Simulation summary

crystal & symmetry & system & theory & result \\
\hline
Zn6SeTe5 & R3 & - & DFT-LDA & theoretical smallest valence-to-conduction band gap at the same k-point 1.094 eV \\
AgNO3 & R-3c, No. 167 & strained +1.5% in shear between [0001] and [11-20] & r2SCANh & theoretical smallest valence-to-conduction band gap at the same k-point 3.062 eV \\
CsMgSb & P4/nmm & - & HSE06 hybrid DFT & theoretical smallest valence-to-conduction band gap at the same k-point 1.415 eV \\
Be2Cd2S3Se & Pmm2, No. 25 & - & HSE06 hybrid DFT & theoretical smallest valence-to-conduction band gap at the same k-point 2.791 eV \\
ordered CaS0.75Se0.25 & P4/mmm, No. 123 & - & WC & theoretical smallest valence-to-conduction band gap at the same k-point 2.135 eV \\
ordered Sn0.75Ge0.25O2 & P-4m2, No. 115 & (110) plane strained biaxially by +1% & GW (G0W0 from r2SCAN) & theoretical smallest valence-to-conduction band gap at the same k-point 3.562 eV \\
beta-O3Te & - & +1.5% axial strain in the [0001] direction & RS-DDH & theoretical smallest valence-to-conduction band gap at the same k-point 3.124 eV \\
AlBr5H2 & P1, No. 1 & - & MGGAC & theoretical smallest valence-to-conduction band gap at the same k-point 5.867 eV \\
F4Ge & I-43m, No. 217 & P = 3 GPa & DFT-LDA & theoretical smallest valence-to-conduction band gap at the same k-point 4.591 eV \\
BeC2 & P42/mnm & - & r2SCAN+rVV10 & theoretical smallest valence-to-conduction band gap at the same k-point 2.248 eV \\
BaLaI5 & C2/c & - & DD-r2SCANH+SOC & theoretical smallest valence-to-conduction band gap at the same k-point 3.789 eV \\
In3AsS3 & Cm & +4.5% uniaxial strain along [001], other dimensions held & HSE06 hybrid DFT & theoretical smallest valence-to-conduction band gap at the same k-point 0.951 eV; E_strained − E_unstrained 10.20 meV/atom; uniaxial stress σ (positive in tension) 2.493 GPa \\